Calculated properties

1. corundum-type O3Rh2: r²SCAN isotropic average of the lattice thermal conductivity tensor at 300 K without isotopic disorder (phonon Boltzmann equation, r2SCAN meta-GGA) 66.63 W/mK, four-phonon scattering fraction for heat-carrying modes at 300 K from the Boltzmann transport equation with r2SCAN 2 %